DFT results

HSE06 (relaxed in HSE06) predicts that hydrogen interstitial (H_i) in a-In-Si-Zn-O with In:Si:Zn = 3:1:2 (145-atom sample no. 6, Fermi level at the conduction band minimum, against ½H2) (remark: a learned potential made the glass; not checked against measurements; includes a lasting rearrangement of the glass) has an energy of formation at the most favourable site as a hydroxyl group with two neighbouring trapped electrons (charge -1) of -0.30 eV.
HISS gives H interstitial in amorphous In-Sn-O (In:Sn = 9:1) (153-atom sample no. 3, Fermi level at the conduction band minimum, against ½H2) (remark: a learned potential made the glass; not checked against measurements; includes a lasting rearrangement of the glass) an energy of formation at the most favourable site as a hydroxyl group with two neighbouring trapped electrons (charge -1) of 0.42 eV.
hybrid DFT (HSE06) predicts that hydrogen interstitial (H_i) in a-In-Sn-Zn-O with In:Sn:Zn = 3:1:2 (145-atom sample no. 5, Fermi level at the conduction band minimum, against ½H2) (remark: a learned potential made the glass; not checked against measurements; includes a lasting rearrangement of the glass) has an energy of formation at the most favourable site as a hydroxyl group with two neighbouring trapped electrons (charge -1) of 0.30 eV.
HISS predicts that O vacancy in amorphous In–Ga–Zn–O with a cation ratio In:Ga:Zn of 3:2:1 (174-atom sample no. 6, Fermi level at the conduction band minimum, against ½O2) (remark: a learned potential made the glass; not checked against measurements) has a lowest defect formation energy over all sites, charge state +2 of 2.37 eV.
HSE06 (relaxed in HSE06) predicts that interstitial H in amorphous Sn-Zn oxide (Sn:Zn = 1:2) (mean over samples, Fermi level at the conduction band minimum, against ½H2) (remark: a learned potential made the glass; not checked against measurements) has a lowest defect formation energy over all sites, charge state +1 of -1.05 eV and a ΔE$_f$(q = -1) at the lowest-energy site, with q = -1 limited to the hydride of 0.44 eV.
HSE06 (relaxed in HSE06) predicts that H interstitial in amorphous In-W-O (In:W = 5:1) (mean over samples, Fermi level at the conduction band minimum, against ½H2) (remark: a learned potential made the glass; not checked against measurements; single trapped electrons weren't searched, and may be lower in hybrids) has a lowest defect formation energy over all sites, charge state +1 of -0.89 eV and a ΔE$_f$(q = -1) at the lowest-energy site, with q = -1 limited to the hydride of 0.39 eV.